First-principles data

Within r²SCAN, AlPO4 (I-4) is found to have an energy of formation of -2.92 eV per atom. When AlPO4 (berlinite, P3121) is measured, the formation enthalpy is -1733.9 kJ/mol, or -2.9951 eV/atom (single crystal, 298 K).